| crystal | symmetry | case | theory | remark | result |
|---|---|---|---|---|---|
| amorphous SiO2 with 4.1 OH/nm² | - | reaction O-[C6H15Si]* + Hf(NMe2)4 → O-Hf(NMe2)3* + [C6H15Si]NMe2 (Hf(NMe2)4 = tetrakis(dimethylamido)hafnium) at a full inhibitor layer of butyl(dimethylamino)dimethylsilane (bound by SiMe2(nBu)(NMe2) + H* → SiC6H15* + C2H7N; 2.1 per nm²), A = 1.45 nm², P = 10 Pa | transition-state theory on HSE06-D3(BJ)//r2SCAN+rVV10 | not checked against measurements; from a constrained structure, not a true saddle; one patch of a glass that a learned potential made; the slab has a lower form; the true top may be higher; with estimated vibrations | log10 of the rate constant of the reaction from the adsorbed state in s⁻¹ (250 °C) -9.8 |
| fluorine-terminated bixbyite-type In2O3(111) with a F surface density of 3.4 nm⁻² | - | reaction In(NH3)2* + 3 F* → In vacancy + InF3(NH3)2(g) at a top In atom (originally bonded to 3 O and 3 F), 1.78 nm² surface cell | ωB97M-V//r2SCAN+rVV10 | not checked against measurements; a state may be metastable | desorption energy of the etch product 3.47 eV |
| Cl-covered Si(100)-p(2×1) with all dimers doubly occupied (one Cl per dimer Si) | - | F atom (bonded to Si of the surface; 2.0 Å below the adsorbate-free surface's top heavy atom) of reacted XeF2 (split into Xe (with no bond to the surface) and 2 × F (on Si)), adsorption density 0.85 nm⁻² | r2SCAN ΔSCF on r2SCAN+rVV10 geometries | its lab check passed, but had no case like this; other products may be lower | core-level F 1s binding energy (from the vacuum level of the adsorbate-free surface, calibrated to one measured line) 691.08 eV |
| monoclinic HfO2 | P21/c | Cr on Hf's site, charge 0, spin 1, about C1 symmetry, nucleus: Hf with 7 O at 2.05 to 2.26 Å, 3.28 Å from the atom with the most spin | PBEsol on HSE06 geometries | hardly checked against measurements for such a metal; the isotropic part lacks core polarization | isotropic ¹⁷⁷Hf hyperfine coupling a 8.14 MHz; axial ¹⁷⁷Hf hyperfine coupling b (A∥ = a + 2b) 0.45 MHz |
| amorphous Ta2O5 with 4.7 OH/nm² | - | reaction O-H* + Ru(tmm)(CO)3 → O-Ru(CO)3(tmm·H)* (Ru(tmm)(CO)3 = tricarbonyl(trimethylenemethane)ruthenium) at a full inhibitor layer of ethanol (bound by EtOH + OH* → C2H5O* + H2O; 4.7 per nm²), less one molecule per cell,, A = 1.27 nm², P = 10 Pa | transition-state theory on optB88-vdW//r2SCAN+rVV10 | not checked against measurements; one patch of a glass that a learned potential made; the product can fall back, so it assumes a further step that takes 1 s; the slab has a lower form; with estimated vibrations | log10 of the net rate per site in s⁻¹, ignoring competing reactions (150 °C) -6.5; log10 of the net rate per site in s⁻¹, ignoring competing reactions (250 °C) -6.1; log10 of the net rate per site in s⁻¹, ignoring competing reactions (350 °C) -7.3 |
| non-crystalline In–Ga–Zn oxide with [In]:[Ga]:[Zn] = 3:2:1 | - | In atom (bonded to 5 O at 2.06 to 2.30 Å), defect-free quenched configuration #2 | DFT-r2SCAN | such values missed their lab check, which had only other elements; a learned potential made the glass | quadrupole coupling C_Q of ¹¹⁵In 344 MHz; field-gradient asymmetry η 0.12 |
| bare (001) face of TiSi2 in the C54 structure (Strukturbericht notation) | - | MoCl5 adsorbed on a full inhibitor layer of aniline (bound by aniline → C6H6N* + H*; 4.5 per nm²), A = 1.57 nm², P = 10 Pa | transition-state theory on optB88-vdW//r2SCAN+rVV10 | not checked against measurements; the adsorbed precursor is ionized, so this holds only at about one per cell; the slab has a lower form; with estimated vibrations | log10 of the equilibrium fractional coverage by the intact molecule, ignoring reactions (400 °C) -6.6 |
| a-InGaZnO4 (cooling rate 3 K/ps) | - | O atom (bonded to 1 In, 1 Ga and 1 Zn; 2.79 Å from the defect) at interstitial H (charge -1; as H on metal; nearest metals In at 1.9 Å, Zn at 1.9 Å, Zn at 2.5 Å, In at 3.2 Å and In at 3.3 Å) | LAK on r2SCAN geometries | such values missed their lab check; a learned potential made the glass; usually not the lowest form at this charge; includes a lasting rearrangement of the glass | quadrupole coupling C_Q of ¹⁷O -4.36 MHz |
| third transition state in the aqueous cleavage of the Si-N bond of Si(OSiH3)2(NH2)-NHSiH3 (a cluster model of silicon oxynitride) by acid hydrolysis with H3O⁺ | - | 3 further explicit waters, etchant at 1 mol/L, associative path; at this point: H transfer | ωB97M-V/SMD//B3LYP-D4 | - | Si-N Wiberg bond order (bond to the leaving group) 0.62; intrinsic atomic orbital charge on the central Si 1.82 e; intrinsic atomic orbital charge on the leaving N -1.07 e |
| LiPdIn2 | Fm-3m | - | DFT-HSE06 | not checked against measurements | ballistic conductance per area (across the (001) plane) 0.589 ×10¹⁵ S/m²; ballistic conductance per area (across the (110) plane) 0.601 ×10¹⁵ S/m²; ballistic conductance per area (across the (111) plane) 0.628 ×10¹⁵ S/m²; ballistic conductance per area (mean over all planes) 0.607 ×10¹⁵ S/m² |
| Si_Hf in the Mo(110)–m-HfO2(010)–Mo(110) capacitor stack | - | at interface 1, 2.9 Å away from the last atomic plane of the electrode, bonded to 1×Mo and 5×O, 9.4×10¹³ cm⁻² | DFT-r2SCAN | one site in one model; includes another atom's leaving its site | number of Bader electrons that the electrode gains from the defect -0.81; length of the Si atom's shortest bond, to O 1.68 Å; Bader charge of the Si atom 1.98 e |
| tantalum germanide Ta5Ge3 | I4/mcm | relaxed using the r2SCAN functional | r2SCAN + Boltzmann transport with a constant mean free path | not checked against measurements | transverse orbital magnetoresistance Δρ/ρ (averaged over three axes, with field times mean free path at 100 T nm) 4.8 %; transverse orbital magnetoresistance Δρ/ρ (averaged over three axes, with field times mean free path at 1000 T nm) 81 %; longitudinal orbital magnetoresistance Δρ/ρ (averaged over three axes, with field times mean free path at 100 T nm) 2.4 %; longitudinal orbital magnetoresistance Δρ/ρ (averaged over three axes, with field times mean free path at 1000 T nm) 35 % |
| aqueous conversion of [Ga(C3H6NO3)(H2O)4]²⁺ (octahedral, singlet, ligand bound by 1 amine N and 1 carboxyl O, protonated at alcohol O) to [Ga(C3H7NO3)(OH)(H2O)4]²⁺ (octahedral, singlet, ligand bound by 1 carboxyl O, protonated at alcohol O and amine N) | - | balanced by liquid water; ligand, in any protonation state: L-serinate | ωB97M-V/SMD//B3LYP-D4 with 12 explicit outer waters and a learned potential's vibrations | not checked against measurements; unsure by about 10 kJ/mol | standard Gibbs energy change at 25 °C 13.0 kJ/mol |
| palladium monogermanide | Pnma | [010](001) slip, glide-plane interlayer distance 0.98 Å, b the shortest and c the longest cell axis | RPBE on r2SCAN geometries | not checked against measurements | unstable stacking fault energy (relaxed only along the normal) 975 mJ/m² |
| a single P adatom on monolayer MoS2 | - | - | r2SCAN+rVV10 | - | distance to the nearest S atom (at its lowest site) 2.01 Å; height above the clean surface's outermost atom (at its lowest site) 2.00 Å; Bader charge (at its lowest site) 0.39 e; magnitude of its Hirshfeld spin moment (at its lowest site) 0.75 μB |
| a-Si3N4 slab terminated by NH2 (4.3 nm⁻²) and NH (4.3 nm⁻²) | - | reaction [C5H7O2]* + Hf(OtBu)4 → OtBu* + [C5H7O2]Hf(OtBu)3 (Hf(OtBu)4 = tetrakis(tert-butoxo)hafnium) at a full inhibitor layer of acetylacetone (enol) (bound by Hacac + NH2* → C5H7O2* + NH3; 3.4 per nm²), A = 1.16 nm², P = 10 Pa | transition-state theory on optB88-vdW//r2SCAN+rVV10 | not checked against measurements; crowded by its periodic images; from a constrained structure, not a true saddle; its edge-sharing tetrahedra may be unusually reactive; one patch of a glass that a learned potential made; the final products' energy is unknown; the slab has a lower form; with estimated vibrations | log10 of the net rate per site in s⁻¹, ignoring competing reactions (150 °C) -76.9; log10 of the net rate per site in s⁻¹, ignoring competing reactions (250 °C) -63.5; log10 of the net rate per site in s⁻¹, ignoring competing reactions (350 °C) -54.4 |